DFT results

Al diffusion along the Σ7 (21-30)[0001] symmetric tilt grain boundary in hcp Ru; r²SCAN (remark: this method missed its lab check); sum of migration energy along [0001] and any defect formation energy: 2.48 eV; sum of migration energy along [4-510] and any defect formation energy: 3.41 eV
diffusion of H atoms along the Σ5 (310) symmetric tilt grain boundary ([001] tilt axis) in bcc Mo; PBEsol (remark: the same calculation in r2SCAN missed its lab check); sum of migration energy along [001] and any defect formation energy: 0.46 eV; sum of migration energy along [1-30] and any defect formation energy: 0.46 eV; change in diffusion activation energy from bulk to boundary (direction of lowest activation energy): 0.30 eV; ΔQ + E_seg for the direction of lowest activation energy, with ΔQ = Qgb − Q_bulk: -0.55 eV